Relaxed structures from a DFT study of these cases:
- a 2-atom Fe cluster on bare rutile TiO2(110)
- a single Fe adatom on bare rutile TiO2(110)
- a 3-atom Fe cluster on bare rutile TiO2(110)
- a 4-atom Fe cluster on bare rutile TiO2(110)
- a 5-atom Fe cluster on bare rutile TiO2(110)
- a 6-atom Fe cluster on bare rutile TiO2(110)

They can include metastable forms and reference structures, such as a clean host or a free molecule. Learned potentials proposed many of the starting structures, and made any amorphous part.

A slab (FeH12O78Ti36, net moment 4 μB), relaxed in r2SCAN+rVV10 with the first 54 atoms held:
127
Lattice="10.9719 0 0 3.3121 10.4601 0 0 0 28.6" pbc="T T F"
H 0.693 0.504 2
H 3.074 2.247 2
H 5.455 3.991 2
H 7.836 5.734 2
H 10.216 7.477 2
H 12.597 9.221 2
H 6.2 1.511 2.433
O 2.484 1.582 2.391
O 4.865 3.325 2.391
H 8.581 3.255 2.433
H 10.962 4.998 2.433
O 7.245 5.068 2.391
H 2.371 6.741 2.433
O 9.626 6.812 2.391
H 4.751 8.485 2.433
O 12.007 8.555 2.391
H 7.132 10.228 2.433
O 3.415 10.298 2.391
O 6.676 0.872 3.001
O 9.057 2.615 3.001
O 11.438 4.358 3.001
O 2.846 6.102 3.001
O 5.227 7.845 3.001
O 7.608 9.588 3.001
Ti 0 0 4.27
Ti 5.486 0 4.27
O 9.032 0.152 4.27
O 4.321 1.591 4.27
Ti 2.381 1.743 4.27
Ti 7.867 1.743 4.27
O 11.413 1.895 4.27
O 6.701 3.335 4.27
Ti 4.761 3.487 4.27
Ti 10.247 3.487 4.27
O 2.821 3.639 4.27
O 9.082 5.078 4.27
Ti 1.656 5.23 4.27
Ti 7.142 5.23 4.27
O 5.202 5.382 4.27
O 11.463 6.822 4.27
Ti 4.037 6.973 4.27
Ti 9.523 6.973 4.27
O 7.583 7.125 4.27
O 2.871 8.565 4.27
Ti 6.417 8.717 4.27
Ti 11.903 8.717 4.27
O 9.964 8.869 4.27
O 5.252 10.308 4.27
O 6.676 0.872 5.538
O 9.057 2.615 5.538
O 11.438 4.358 5.538
O 2.846 6.102 5.538
O 5.227 7.845 5.538
O 7.608 9.588 5.538
O 2.404 1.718 6.266
O 4.796 3.484 6.265
O 7.168 5.218 6.302
O 9.541 6.955 6.309
O 11.93 8.703 6.307
O 3.337 10.443 6.3
Ti 1.263 0.888 7.458
Ti 3.604 2.598 7.514
Ti 5.945 4.294 7.466
O 4.807 5.933 7.543
Ti 8.359 6.029 7.457
Ti 10.72 7.852 7.452
Ti 13.167 9.56 7.455
O 8.646 0.692 7.552
O 4.755 1.019 7.586
O 11.03 2.442 7.556
O 7.127 2.764 7.58
O 2.426 4.196 7.557
O 9.5 4.513 7.577
Ti 2.851 6.077 7.596
O 11.89 6.262 7.568
O 7.19 7.668 7.552
Ti 5.293 7.803 7.593
O 3.292 8 7.571
O 9.578 9.402 7.554
O 5.677 9.732 7.571
Ti 6.703 0.856 7.674
Ti 9.092 2.558 7.672
Ti 11.459 4.347 7.695
Ti 7.618 9.585 7.693
O 9.546 6.963 8.846
O 2.389 1.717 8.863
O 4.785 3.521 8.875
O 7.147 5.244 8.861
O 11.916 8.708 8.851
O 3.318 10.445 8.854
O 6.71 0.843 9.538
O 9.092 2.582 9.537
O 11.462 4.333 9.546
O 2.864 6.066 9.532
O 5.269 7.824 9.534
O 7.637 9.568 9.548
Ti 0.012 0.007 10.633
Ti 7.176 5.222 10.638
Ti 9.552 6.945 10.625
Ti 11.895 8.711 10.63
Ti 2.407 1.713 10.653
Ti 4.779 3.469 10.663
Ti 3.995 7.04 10.718
O 9.087 0.084 10.988
O 4.326 1.621 10.97
Ti 7.879 1.728 11.003
O 11.466 1.833 10.98
O 6.697 3.358 10.952
Ti 10.248 3.45 11.007
O 2.863 3.564 10.973
O 9.067 5.09 10.96
Ti 1.643 5.186 11.03
O 11.466 6.845 10.966
O 7.655 7.073 10.969
O 2.87 8.574 10.983
Ti 6.469 8.717 11.03
O 10.014 8.807 10.972
O 5.238 10.318 10.974
Ti 8.835 10.45 11.007
O 5.252 5.33 11.135
O 6.703 0.857 12.085
O 9.07 2.593 12.084
O 11.432 4.33 12.093
O 7.646 9.591 12.094
O 2.826 5.977 12.179
O 5.363 7.833 12.181
Fe 4.455 6.41 12.906

A slab (FeH12O78Ti36, net moment 2 μB), relaxed in r2SCAN+rVV10 with the first 54 atoms held:
127
Lattice="10.9719 0 0 3.3121 10.4601 0 0 0 28.6" pbc="T T F"
H 0.693 0.504 2
H 3.074 2.247 2
H 5.455 3.991 2
H 7.836 5.734 2
H 10.216 7.477 2
H 12.597 9.221 2
H 6.2 1.511 2.433
O 2.484 1.582 2.391
O 4.865 3.325 2.391
H 8.581 3.255 2.433
H 10.962 4.998 2.433
O 7.245 5.068 2.391
H 2.371 6.741 2.433
O 9.626 6.812 2.391
H 4.751 8.485 2.433
O 12.007 8.555 2.391
H 7.132 10.228 2.433
O 3.415 10.298 2.391
O 6.676 0.872 3.001
O 9.057 2.615 3.001
O 11.438 4.358 3.001
O 2.846 6.102 3.001
O 5.227 7.845 3.001
O 7.608 9.588 3.001
Ti 0 0 4.27
Ti 5.486 0 4.27
O 9.032 0.152 4.27
O 4.321 1.591 4.27
Ti 2.381 1.743 4.27
Ti 7.867 1.743 4.27
O 11.413 1.895 4.27
O 6.701 3.335 4.27
Ti 4.761 3.487 4.27
Ti 10.247 3.487 4.27
O 2.821 3.639 4.27
O 9.082 5.078 4.27
Ti 1.656 5.23 4.27
Ti 7.142 5.23 4.27
O 5.202 5.382 4.27
O 11.463 6.822 4.27
Ti 4.037 6.973 4.27
Ti 9.523 6.973 4.27
O 7.583 7.125 4.27
O 2.871 8.565 4.27
Ti 6.417 8.717 4.27
Ti 11.903 8.717 4.27
O 9.964 8.869 4.27
O 5.252 10.308 4.27
O 6.676 0.872 5.538
O 9.057 2.615 5.538
O 11.438 4.358 5.538
O 2.846 6.102 5.538
O 5.227 7.845 5.538
O 7.608 9.588 5.538
O 2.402 1.732 6.3
O 4.779 3.477 6.306
O 7.163 5.222 6.306
O 9.546 6.962 6.3
O 11.921 8.695 6.272
O 3.348 10.453 6.272
Ti 1.179 0.829 7.476
Ti 3.59 2.558 7.452
Ti 5.993 4.322 7.458
Ti 8.395 6.085 7.452
Ti 10.779 7.855 7.473
Ti 13.124 9.568 7.496
O 8.639 0.701 7.556
O 4.74 1.029 7.569
O 11.021 2.439 7.564
O 7.118 2.778 7.565
O 2.435 4.188 7.552
O 9.503 4.518 7.57
O 4.813 5.926 7.552
Ti 2.867 6.07 7.589
O 11.893 6.257 7.572
O 7.189 7.668 7.552
Ti 5.256 7.828 7.59
O 3.304 7.989 7.567
O 9.576 9.414 7.562
O 5.674 9.736 7.572
Ti 6.706 0.843 7.672
Ti 9.085 2.591 7.672
Ti 11.467 4.34 7.695
Ti 7.629 9.561 7.694
O 2.405 1.751 8.852
O 4.778 3.491 8.85
O 7.149 5.227 8.85
O 9.525 6.964 8.851
O 11.926 8.7 8.864
O 3.338 10.446 8.865
O 6.7 0.86 9.536
O 9.073 2.599 9.536
O 2.851 6.076 9.54
O 5.264 7.843 9.54
O 7.631 9.574 9.549
O 11.456 4.342 9.55
Ti 2.404 1.744 10.633
Ti 4.779 3.478 10.63
Ti 7.16 5.222 10.63
Ti 9.53 6.963 10.633
Ti 4.07 6.942 10.704
Ti 11.913 8.698 10.656
Ti 3.342 10.457 10.657
Ti 5.522 0.009 11.005
O 9.092 0.085 10.985
O 4.315 1.627 10.962
Ti 7.885 1.734 11.003
O 11.456 1.836 10.978
O 6.685 3.373 10.973
Ti 10.243 3.466 11.005
O 2.87 3.596 10.981
O 9.065 5.105 10.961
Ti 12.61 5.196 11.038
O 5.236 5.352 10.982
O 11.441 6.842 10.962
O 7.624 7.077 10.979
O 2.885 8.562 11.039
Ti 6.47 8.734 11.037
O 10.022 8.82 10.977
O 5.254 10.345 10.964
O 6.703 0.868 12.084
O 9.067 2.599 12.084
O 11.43 4.327 12.097
O 7.654 9.597 12.096
O 2.751 6.061 12.206
O 5.309 7.934 12.206
Fe 3.871 7.215 13.044

A slab (FeH12O78Ti36, net moment 3.1 μB), relaxed in r2SCAN+rVV10 with the first 54 atoms held:
127
Lattice="10.9719 0 0 3.3121 10.4601 0 0 0 28.6" pbc="T T F"
H 0.693 0.504 2
H 3.074 2.247 2
H 5.455 3.991 2
H 7.836 5.734 2
H 10.216 7.477 2
H 12.597 9.221 2
H 6.2 1.511 2.433
O 2.484 1.582 2.391
O 4.865 3.325 2.391
H 8.581 3.255 2.433
H 10.962 4.998 2.433
O 7.245 5.068 2.391
H 2.371 6.741 2.433
O 9.626 6.812 2.391
H 4.751 8.485 2.433
O 12.007 8.555 2.391
H 7.132 10.228 2.433
O 3.415 10.298 2.391
O 6.676 0.872 3.001
O 9.057 2.615 3.001
O 11.438 4.358 3.001
O 2.846 6.102 3.001
O 5.227 7.845 3.001
O 7.608 9.588 3.001
Ti 0 0 4.27
Ti 5.486 0 4.27
O 9.032 0.152 4.27
O 4.321 1.591 4.27
Ti 2.381 1.743 4.27
Ti 7.867 1.743 4.27
O 11.413 1.895 4.27
O 6.701 3.335 4.27
Ti 4.761 3.487 4.27
Ti 10.247 3.487 4.27
O 2.821 3.639 4.27
O 9.082 5.078 4.27
Ti 1.656 5.23 4.27
Ti 7.142 5.23 4.27
O 5.202 5.382 4.27
O 11.463 6.822 4.27
Ti 4.037 6.973 4.27
Ti 9.523 6.973 4.27
O 7.583 7.125 4.27
O 2.871 8.565 4.27
Ti 6.417 8.717 4.27
Ti 11.903 8.717 4.27
O 9.964 8.869 4.27
O 5.252 10.308 4.27
O 6.676 0.872 5.538
O 9.057 2.615 5.538
O 11.438 4.358 5.538
O 2.846 6.102 5.538
O 5.227 7.845 5.538
O 7.608 9.588 5.538
O 2.39 1.742 6.312
O 4.774 3.488 6.312
O 7.153 5.224 6.311
O 9.538 6.967 6.309
O 11.919 8.711 6.309
O 3.33 10.458 6.311
Ti 1.196 0.877 7.473
Ti 6.698 0.88 7.533
O 4.737 1.032 7.54
Ti 3.585 2.612 7.47
Ti 5.96 4.365 7.473
Ti 8.353 6.088 7.469
Ti 10.731 7.837 7.471
Ti 7.603 9.577 7.533
Ti 13.116 9.576 7.468
O 8.627 0.695 7.562
O 11.015 2.441 7.585
O 7.11 2.771 7.558
O 2.428 4.187 7.577
O 9.49 4.514 7.572
O 4.811 5.933 7.585
O 11.878 6.264 7.565
O 7.197 7.682 7.563
O 3.296 8.013 7.573
O 9.569 9.417 7.565
O 5.676 9.755 7.559
Ti 9.065 2.611 7.701
Ti 11.449 4.356 7.664
Ti 2.855 6.098 7.664
Ti 5.238 7.843 7.701
O 2.413 1.728 8.865
O 4.779 3.46 8.865
O 7.153 5.226 8.859
O 9.538 6.957 8.853
O 11.927 8.706 8.853
O 3.325 10.458 8.86
O 6.671 0.89 9.537
O 7.602 9.606 9.537
O 9.034 2.605 9.576
O 11.426 4.368 9.555
O 2.85 6.123 9.555
O 5.253 7.871 9.576
Ti 0.002 0.008 10.648
Ti 2.329 1.768 10.648
Ti 4.765 3.551 10.648
Ti 7.145 5.239 10.648
Ti 9.528 6.929 10.64
Ti 11.955 8.707 10.64
Ti 8.904 10.326 10.6
O 9.995 8.837 10.926
O 9.047 0.113 10.988
O 11.44 1.876 10.982
O 6.666 3.371 11.02
Ti 10.271 3.52 11.016
O 2.847 3.616 10.959
O 9.059 5.11 10.995
Ti 12.629 5.24 11.005
O 5.223 5.359 10.982
O 11.432 6.876 11.016
Ti 4.009 6.969 11.016
O 7.627 7.107 10.988
O 2.859 8.605 10.995
O 5.239 10.36 11.02
Ti 7.911 1.785 11.061
Ti 6.375 8.695 11.061
O 4.277 1.663 11.202
O 9.073 2.623 12.121
O 11.448 4.363 12.097
O 2.849 6.101 12.097
O 5.225 7.84 12.121
O 6.688 0.876 12.181
O 7.611 9.587 12.18
Fe 4.951 0.742 12.771

A slab (FeH12O78Ti36, net moment 2.5 μB), relaxed in r2SCAN+rVV10 with the first 54 atoms held:
127
Lattice="10.9719 0 0 3.3121 10.4601 0 0 0 28.6" pbc="T T F"
H 0.693 0.504 2
H 3.074 2.247 2
H 5.455 3.991 2
H 7.836 5.734 2
H 10.216 7.477 2
H 12.597 9.221 2
H 6.2 1.511 2.433
O 2.484 1.582 2.391
O 4.865 3.325 2.391
H 8.581 3.255 2.433
H 10.962 4.998 2.433
O 7.245 5.068 2.391
H 2.371 6.741 2.433
O 9.626 6.812 2.391
H 4.751 8.485 2.433
O 12.007 8.555 2.391
H 7.132 10.228 2.433
O 3.415 10.298 2.391
O 6.676 0.872 3.001
O 9.057 2.615 3.001
O 11.438 4.358 3.001
O 2.846 6.102 3.001
O 5.227 7.845 3.001
O 7.608 9.588 3.001
Ti 0 0 4.27
Ti 5.486 0 4.27
O 9.032 0.152 4.27
O 4.321 1.591 4.27
Ti 2.381 1.743 4.27
Ti 7.867 1.743 4.27
O 11.413 1.895 4.27
O 6.701 3.335 4.27
Ti 4.761 3.487 4.27
Ti 10.247 3.487 4.27
O 2.821 3.639 4.27
O 9.082 5.078 4.27
Ti 1.656 5.23 4.27
Ti 7.142 5.23 4.27
O 5.202 5.382 4.27
O 11.463 6.822 4.27
Ti 4.037 6.973 4.27
Ti 9.523 6.973 4.27
O 7.583 7.125 4.27
O 2.871 8.565 4.27
Ti 6.417 8.717 4.27
Ti 11.903 8.717 4.27
O 9.964 8.869 4.27
O 5.252 10.308 4.27
O 6.676 0.872 5.538
O 9.057 2.615 5.538
O 11.438 4.358 5.538
O 2.846 6.102 5.538
O 5.227 7.845 5.538
O 7.608 9.588 5.538
O 2.399 1.731 6.309
O 4.778 3.478 6.308
O 7.159 5.222 6.308
O 9.543 6.963 6.309
O 11.923 8.704 6.31
O 3.332 10.449 6.31
Ti 1.2 0.873 7.468
Ti 3.598 2.594 7.466
Ti 5.972 4.346 7.467
Ti 8.359 6.082 7.466
O 7.186 7.666 7.55
Ti 10.725 7.847 7.468
Ti 13.112 9.58 7.469
O 8.644 0.692 7.555
O 4.736 1.034 7.569
O 11.024 2.434 7.562
O 7.117 2.778 7.564
O 2.435 4.187 7.554
O 9.498 4.521 7.569
O 4.811 5.926 7.556
Ti 2.852 6.083 7.584
O 11.884 6.264 7.565
Ti 5.252 7.843 7.584
O 3.291 8.003 7.563
O 9.576 9.409 7.562
O 5.666 9.745 7.565
Ti 6.694 0.863 7.665
Ti 9.069 2.603 7.665
Ti 11.454 4.351 7.69
Ti 7.62 9.576 7.69
O 2.392 1.745 8.852
O 4.774 3.485 8.855
O 7.153 5.226 8.855
O 9.53 6.971 8.852
O 11.93 8.704 8.858
O 3.329 10.44 8.858
O 6.695 0.866 9.537
O 9.066 2.602 9.537
O 11.454 4.344 9.549
O 2.845 6.079 9.541
O 5.258 7.849 9.541
O 7.625 9.579 9.549
Ti 2.389 1.746 10.638
Ti 4.776 3.468 10.64
Ti 7.167 5.22 10.64
Ti 9.529 6.975 10.638
Ti 11.918 8.698 10.645
Ti 3.337 10.449 10.645
Ti 4.077 6.93 10.701
Ti 5.522 0.009 11.003
O 9.088 0.087 10.987
O 4.306 1.629 10.963
Ti 7.887 1.728 11
O 11.449 1.837 10.971
O 6.679 3.378 10.985
Ti 10.24 3.464 11.003
O 2.865 3.596 10.98
O 9.062 5.112 10.967
Ti 12.605 5.199 11.037
O 5.232 5.354 10.977
O 11.436 6.848 10.97
O 7.622 7.079 10.985
O 2.878 8.567 11.033
Ti 6.466 8.737 11.037
O 10.02 8.824 10.976
O 5.247 10.349 10.965
O 6.699 0.868 12.083
O 9.064 2.602 12.083
O 11.425 4.33 12.095
O 7.651 9.598 12.095
O 2.746 6.065 12.207
O 5.304 7.937 12.206
Fe 3.857 7.231 13.038

A slab (FeH12O78Ti36, net moment 2.9 μB), relaxed in PBEsol with the first 54 atoms held:
127
Lattice="10.9719 0 0 3.3121 10.4601 0 0 0 28.6" pbc="T T F"
H 0.693 0.504 2
H 3.074 2.247 2
H 5.455 3.991 2
H 7.836 5.734 2
H 10.216 7.477 2
H 12.597 9.221 2
H 6.2 1.511 2.433
O 2.484 1.582 2.391
O 4.865 3.325 2.391
H 8.581 3.255 2.433
H 10.962 4.998 2.433
O 7.245 5.068 2.391
H 2.371 6.741 2.433
O 9.626 6.812 2.391
H 4.751 8.485 2.433
O 12.007 8.555 2.391
H 7.132 10.228 2.433
O 3.415 10.298 2.391
O 6.676 0.872 3.001
O 9.057 2.615 3.001
O 11.438 4.358 3.001
O 2.846 6.102 3.001
O 5.227 7.845 3.001
O 7.608 9.588 3.001
Ti 0 0 4.27
Ti 5.486 0 4.27
O 9.032 0.152 4.27
O 4.321 1.591 4.27
Ti 2.381 1.743 4.27
Ti 7.867 1.743 4.27
O 11.413 1.895 4.27
O 6.701 3.335 4.27
Ti 4.761 3.487 4.27
Ti 10.247 3.487 4.27
O 2.821 3.639 4.27
O 9.082 5.078 4.27
Ti 1.656 5.23 4.27
Ti 7.142 5.23 4.27
O 5.202 5.382 4.27
O 11.463 6.822 4.27
Ti 4.037 6.973 4.27
Ti 9.523 6.973 4.27
O 7.583 7.125 4.27
O 2.871 8.565 4.27
Ti 6.417 8.717 4.27
Ti 11.903 8.717 4.27
O 9.964 8.869 4.27
O 5.252 10.308 4.27
O 6.676 0.872 5.538
O 9.057 2.615 5.538
O 11.438 4.358 5.538
O 2.846 6.102 5.538
O 5.227 7.845 5.538
O 7.608 9.588 5.538
O 2.397 1.73 6.315
O 4.778 3.481 6.314
O 7.157 5.223 6.314
O 9.546 6.965 6.315
O 11.921 8.706 6.317
O 3.332 10.451 6.317
Ti 1.199 0.877 7.473
Ti 3.601 2.592 7.468
Ti 5.974 4.346 7.472
Ti 8.362 6.079 7.468
Ti 10.721 7.85 7.473
Ti 13.116 9.575 7.472
O 8.644 0.692 7.562
O 4.734 1.034 7.567
O 11.023 2.435 7.567
O 7.117 2.778 7.56
O 2.435 4.189 7.553
O 9.499 4.523 7.566
O 4.811 5.926 7.563
Ti 2.848 6.081 7.572
O 11.886 6.265 7.564
O 7.184 7.667 7.553
Ti 5.256 7.844 7.572
O 3.291 8.002 7.554
O 9.577 9.41 7.567
O 5.665 9.744 7.565
Ti 6.696 0.864 7.667
Ti 9.068 2.602 7.667
Ti 11.453 4.353 7.699
Ti 7.617 9.579 7.698
O 2.39 1.748 8.854
O 4.777 3.479 8.858
O 7.157 5.223 8.858
O 9.528 6.976 8.854
O 11.939 8.702 8.868
O 3.329 10.431 8.868
O 6.686 0.875 9.536
O 9.061 2.613 9.536
O 11.445 4.349 9.549
O 2.841 6.085 9.54
O 5.254 7.853 9.539
O 7.624 9.587 9.549
Ti 2.378 1.754 10.64
Ti 4.779 3.451 10.645
Ti 7.182 5.211 10.645
Ti 9.525 6.987 10.64
Ti 0.022 0.003 10.652
Ti 4.12 6.871 10.668
Ti 11.906 8.705 10.652
Ti 5.514 0.017 11.004
O 9.074 0.106 10.973
O 4.297 1.628 10.976
Ti 7.888 1.726 10.997
O 11.439 1.843 10.976
O 6.676 3.381 10.999
Ti 10.233 3.474 11.005
O 2.871 3.603 10.991
O 9.065 5.12 10.977
Ti 12.606 5.201 11.042
O 5.237 5.346 10.983
O 11.42 6.849 10.968
O 7.614 7.075 10.992
Ti 6.463 8.737 11.042
O 10.017 8.836 10.977
O 5.25 10.365 10.968
O 2.859 8.593 11.146
O 6.692 0.876 12.08
O 9.059 2.609 12.08
O 11.428 4.327 12.095
O 7.651 9.596 12.095
O 2.724 6.097 12.201
O 5.279 7.968 12.201
Fe 3.63 7.541 12.789

A slab (FeH12O78Ti36, net moment 2.9 μB), relaxed in rev-vdW-DF2 with the first 54 atoms held:
127
Lattice="10.9719 0 0 3.3121 10.4601 0 0 0 28.6" pbc="T T F"
H 0.693 0.504 2
H 3.074 2.247 2
H 5.455 3.991 2
H 7.836 5.734 2
H 10.216 7.477 2
H 12.597 9.221 2
H 6.2 1.511 2.433
O 2.484 1.582 2.391
O 4.865 3.325 2.391
H 8.581 3.255 2.433
H 10.962 4.998 2.433
O 7.245 5.068 2.391
H 2.371 6.741 2.433
O 9.626 6.812 2.391
H 4.751 8.485 2.433
O 12.007 8.555 2.391
H 7.132 10.228 2.433
O 3.415 10.298 2.391
O 6.676 0.872 3.001
O 9.057 2.615 3.001
O 11.438 4.358 3.001
O 2.846 6.102 3.001
O 5.227 7.845 3.001
O 7.608 9.588 3.001
Ti 0 0 4.27
Ti 5.486 0 4.27
O 9.032 0.152 4.27
O 4.321 1.591 4.27
Ti 2.381 1.743 4.27
Ti 7.867 1.743 4.27
O 11.413 1.895 4.27
O 6.701 3.335 4.27
Ti 4.761 3.487 4.27
Ti 10.247 3.487 4.27
O 2.821 3.639 4.27
O 9.082 5.078 4.27
Ti 1.656 5.23 4.27
Ti 7.142 5.23 4.27
O 5.202 5.382 4.27
O 11.463 6.822 4.27
Ti 4.037 6.973 4.27
Ti 9.523 6.973 4.27
O 7.583 7.125 4.27
O 2.871 8.565 4.27
Ti 6.417 8.717 4.27
Ti 11.903 8.717 4.27
O 9.964 8.869 4.27
O 5.252 10.308 4.27
O 6.676 0.872 5.538
O 9.057 2.615 5.538
O 11.438 4.358 5.538
O 2.846 6.102 5.538
O 5.227 7.845 5.538
O 7.608 9.588 5.538
O 2.402 1.727 6.324
O 4.782 3.474 6.323
O 7.163 5.216 6.323
O 9.547 6.959 6.324
O 11.926 8.7 6.325
O 3.336 10.445 6.325
Ti 1.197 0.881 7.492
Ti 3.594 2.602 7.489
Ti 5.967 4.355 7.493
Ti 8.354 6.088 7.489
Ti 10.719 7.853 7.492
Ti 13.106 9.589 7.492
O 8.646 0.69 7.579
O 4.737 1.03 7.598
O 11.026 2.434 7.586
O 7.119 2.775 7.59
O 2.438 4.185 7.575
O 9.502 4.519 7.599
O 4.813 5.924 7.577
Ti 2.846 6.089 7.604
O 11.887 6.261 7.593
O 7.188 7.663 7.575
Ti 5.248 7.849 7.604
O 3.293 8 7.585
O 9.577 9.407 7.585
O 5.668 9.741 7.592
Ti 6.69 0.869 7.704
Ti 9.065 2.609 7.704
Ti 11.451 4.352 7.732
Ti 7.619 9.58 7.732
O 2.393 1.743 8.887
O 4.776 3.484 8.89
O 7.153 5.225 8.89
O 9.533 6.971 8.887
O 11.932 8.703 8.894
O 3.33 10.438 8.894
O 6.699 0.861 9.581
O 9.07 2.598 9.581
O 11.457 4.342 9.595
O 2.847 6.076 9.585
O 5.262 7.844 9.584
O 7.628 9.571 9.595
Ti 2.392 1.74 10.682
Ti 4.778 3.468 10.685
Ti 7.166 5.217 10.686
Ti 4.077 6.931 10.738
Ti 9.534 6.97 10.682
Ti 11.924 8.694 10.689
Ti 3.34 10.442 10.689
O 9.088 0.088 11.039
O 4.311 1.622 11.016
O 11.451 1.834 11.026
O 6.683 3.372 11.043
O 2.868 3.593 11.04
O 9.067 5.105 11.016
O 5.234 5.351 11.034
O 11.44 6.838 11.016
O 7.624 7.076 11.039
O 10.022 8.823 11.026
O 5.254 10.343 11.016
Ti 5.527 0.007 11.065
Ti 7.891 1.723 11.059
Ti 10.24 3.459 11.065
Ti 12.605 5.19 11.097
O 2.881 8.564 11.087
Ti 6.475 8.736 11.096
O 6.702 0.867 12.155
O 9.065 2.598 12.155
O 11.426 4.322 12.166
O 7.657 9.597 12.166
O 2.735 6.051 12.291
O 5.32 7.944 12.291
Fe 3.89 7.186 13.062

A slab (Fe2H12O78Ti36, net moment 6 μB), relaxed in r2SCAN+rVV10 with the first 54 atoms held:
128
Lattice="10.9719 0 0 3.3121 10.4601 0 0 0 28.6" pbc="T T F"
H 0.693 0.504 2
H 3.074 2.247 2
H 5.455 3.991 2
H 7.836 5.734 2
H 10.216 7.477 2
H 12.597 9.221 2
H 6.2 1.511 2.433
O 2.484 1.582 2.391
O 4.865 3.325 2.391
H 8.581 3.255 2.433
H 10.962 4.998 2.433
O 7.245 5.068 2.391
H 2.371 6.741 2.433
O 9.626 6.812 2.391
H 4.751 8.485 2.433
O 12.007 8.555 2.391
H 7.132 10.228 2.433
O 3.415 10.298 2.391
O 6.676 0.872 3.001
O 9.057 2.615 3.001
O 11.438 4.358 3.001
O 2.846 6.102 3.001
O 5.227 7.845 3.001
O 7.608 9.588 3.001
Ti 0 0 4.27
Ti 5.486 0 4.27
O 9.032 0.152 4.27
O 4.321 1.591 4.27
Ti 2.381 1.743 4.27
Ti 7.867 1.743 4.27
O 11.413 1.895 4.27
O 6.701 3.335 4.27
Ti 4.761 3.487 4.27
Ti 10.247 3.487 4.27
O 2.821 3.639 4.27
O 9.082 5.078 4.27
Ti 1.656 5.23 4.27
Ti 7.142 5.23 4.27
O 5.202 5.382 4.27
O 11.463 6.822 4.27
Ti 4.037 6.973 4.27
Ti 9.523 6.973 4.27
O 7.583 7.125 4.27
O 2.871 8.565 4.27
Ti 6.417 8.717 4.27
Ti 11.903 8.717 4.27
O 9.964 8.869 4.27
O 5.252 10.308 4.27
O 6.676 0.872 5.538
O 9.057 2.615 5.538
O 11.438 4.358 5.538
O 2.846 6.102 5.538
O 5.227 7.845 5.538
O 7.608 9.588 5.538
O 2.421 1.743 6.293
O 4.769 3.462 6.294
O 7.162 5.219 6.293
O 9.546 6.966 6.305
O 11.921 8.705 6.304
O 3.337 10.453 6.292
Ti 8.332 6.062 7.44
Ti 13.153 9.588 7.439
O 8.649 0.701 7.526
Ti 1.286 0.893 7.462
Ti 5.928 4.282 7.464
O 9.497 4.51 7.545
O 4.804 5.942 7.546
O 11.878 6.262 7.542
O 7.185 7.666 7.534
Ti 10.767 7.791 7.469
O 3.298 8.006 7.539
O 9.572 9.412 7.531
Ti 6.718 0.828 7.595
O 4.756 1.01 7.578
O 11.01 2.451 7.553
Ti 3.612 2.582 7.622
O 7.134 2.761 7.558
O 2.419 4.201 7.562
Ti 11.453 4.319 7.628
Ti 2.897 6.079 7.596
Ti 7.639 9.548 7.628
O 5.68 9.731 7.565
Ti 9.068 2.603 7.717
Ti 5.245 7.838 7.717
O 2.365 1.715 8.797
O 4.814 3.509 8.799
O 7.186 5.247 8.836
O 14.273 10.436 8.833
O 9.544 6.973 8.856
O 11.918 8.711 8.855
O 6.781 0.802 9.506
O 11.379 4.388 9.521
O 2.841 6.179 9.502
O 7.649 9.481 9.524
O 9.07 2.593 9.572
O 5.238 7.824 9.572
O 4.352 1.576 10.575
O 2.841 3.64 10.579
Ti 7.191 5.242 10.621
Ti 9.543 6.967 10.644
Ti 11.936 8.719 10.643
Ti 3.317 10.44 10.618
Ti 2.382 1.721 10.76
Ti 4.813 3.501 10.765
Ti 1.684 5.308 10.751
Ti 8.903 10.434 10.754
O 11.393 1.804 10.926
O 6.775 3.417 10.929
O 5.327 5.394 10.937
O 5.184 10.284 10.918
O 9.038 0.093 11.019
Ti 7.912 1.785 11.04
O 9.132 5.128 11.017
O 11.465 6.848 11.006
Ti 4.114 6.973 11.041
O 7.668 7.125 11.024
O 2.84 8.555 11.012
O 10.013 8.831 11.015
Ti 10.331 3.489 11.051
Ti 6.469 8.765 11.051
O 6.482 1.038 12.052
O 9.095 2.62 12.113
O 11.699 4.18 12.073
O 2.967 5.837 12.051
O 5.264 7.85 12.114
O 7.537 9.862 12.075
Fe 4.407 1.494 12.552
Fe 2.778 3.72 12.553
